PBEsol on HSE06 geometries run on alpha-quartz silicon dioxide (P3221), complex of the Na interstitial and S on the O site, charge 0, spin 1/2, about C1 symmetry finished: total spin population on the Na atoms = 0.00 electrons, total spin population on the O atoms = 0.36 electrons, total spin population on the S atoms = 0.03 electrons, total spin population on the Si atoms = 0.60 electrons